BaMg11 [I41/amd], interstitial H; r2SCAN; E$_{bind}$ (single H interstitial): 0.11 eV; volume change on inserting one H atom: 0.8 Å^3; change in total magnetic moment of the cell on adding one H atom: 0.00 μ_B
CoNbRu [Imma, orthorhombic]; r2SCAN; bulk modulus: 234 GPa
Na$_2$Se$_3$Th [C2/m, monoclinic]; r2SCAN+rVV10; net magnetization: 0.00 Bohr magnetons per atom
CaF$_6$Zn$_2$ [Pbcn, orthorhombic]; HSE06; calculated smallest valence-to-conduction band separation at the same k-point: 6.96 eV